Compound & System & Functional & Remark & Stable charge with the Fermi level at the VBM of Al0.25Ga0.75N [e] & Stable charge with the Fermi level at the CBM of Al0.25Ga0.75N [e] \\
\hline
near-interface V_Ga for Si$_3$N$_4$ on polar-face Al$_{0.25}$Ga$_{0.75}$N & site in Al$_{0.25}$Ga$_{0.75}$N, distance to interface 1 = 3.2 Å, Al$_{0.25}$Ga$_{0.75}$N(0001) metal face next to Si$_3$N$_4$ & TASK & one site in one model; shallow levels aren't counted; the defect moves or rebonds away from this site; a broken-symmetry spin state & 3 & -3 \\